## rhombohedral Fe5GaSi4 (R-3m)
DFT (r2SCAN) results
heat of formation: -0.20 eV/atom

## orthorhombic SrMgH4 (Cmc2_1)
DFT (r2SCAN) results
heat of formation: -0.49 eV/atom